Simulation summary

1. SrCo2ZrO6 (P4/mmm), at 12 GPa: GGA-PBE (remark: doubtful) density of electronic states g(E) within roughly 0.2 eV on either side of the Fermi level 0.308 states/eV per atom
2. orthorhombic Ag$_{2}$InSn (No. 65), +1% biaxial strain in the (010) plane: GGA-PBE (remark: doubtful) density of electronic states g(E) within roughly 0.2 eV on either side of the Fermi level 0.333 states/eV per atom